First-principles data

We ran r2SCAN meta-GGA on a defect pair of vanadium replacing silicon and magnesium replacing silicon in 4H-SiC (4H polytype, charge -1, Cs symmetry, local vibrational mode: the highest of 5, mostly of atoms other than the defect's Mg) (remark: the structure may be metastable in r2SCAN; may lie within the host's longitudinal optical band) and found that its mode KE fraction on one C at 2.07 Å from defect Mg (higher of 2 values) is 0.31 and its fraction of the mode's kinetic energy on a C atom 2.07 Å from the defect's Mg atom (smaller fraction of 2 such atoms) is 0.28. When the aqueous cleavage of the Si-O bond of Si-OH at a corner of the cube Si8O12, whose other corners bear H (a cluster model of SiO2) by water (helped by H3PO4) (with 3 extra explicit water molecules and 1 M etchant, via an associative route) is calculated with PBE0-D3(BJ)/SMD//B3LYP-D4 (remark: this method missed its lab check), the Gibbs free energy barrier at 25 °C (largest rise from the reactants or any preceding minimum) is 79.3 kJ mol⁻¹ and the log10 of the Eyring rate constant per bond (s⁻¹) at 25 °C and 1 M etchant is -1.1. When a Ga atom (bonded to 4 O; 2.65 Å from the defect) at interstitial H (charge -1; as a hydroxyl; nearest metals Zn at 2.4 Å, Ga at 2.4 Å, Zn at 2.5 Å, Zn at 2.6 Å and Ga at 2.6 Å) in a-In–Ga–Zn–O with cation ratio In:Ga:Zn = 1:3:6 is calculated with r2SCAN meta-GGA (remark: such values missed their lab check; a learned potential made the glass; metals trap two of the electrons, and in HSE06 such forms are almost never as stable as charge +1; includes a lasting rearrangement of the glass), the NQCC C_Q for Ga-71 is 16.9 MHz and the quadrupolar asymmetry parameter η_Q is 0.40. When a Si vacancy near the interface of Si4O5N2 on Si(001) (3.4 Å into the Si from interface 1, at a site bonded to 4 Si) is calculated with HISS (remark: one site in one model; a nearby site is lower; a lower state of another sort isn't counted; not converged with the cell's size; a broken-symmetry spin state; the same calculation in HSE06 missed its lab check), the disproportionation energy U_eff for 2 D^q → D^(q+1) + D^(q−1), q = -1 is 0.42 eV.